At the DFT-PBEsol level, TaCrN2 in P3m1 (spins alternating (0001) planes) shows a density of electronic states g(E) within roughly 0.4 eV on either side of the Fermi level of 0.571 states/eV per atom, a largest atomic spin magnetic moment of 1.395 μ_B and an energy relative to the FM-initialized state of 11.27 meV per Cr atom.
At the DFT-PBE level, AgMnF3 in No. 221 (remark: not the ground state; doubtful) shows a density of electronic states g(E) within roughly 0.4 eV on either side of the Fermi level of 0.264 states/eV per atom.
According to r²SCAN+SOC, Nb5TiN6 in No. 164 has a density of electronic states g(E) within roughly 0.4 eV on either side of the Fermi level of 0.451 states/eV per atom.
According to DFT (LDA), cobalt triphosphide skutterudite (-0.75% biaxial strain in the (111) plane) (remark: doubtful) has a density of electronic states g(E) within roughly 0.4 eV on either side of the Fermi level of 0.055 states/eV per atom.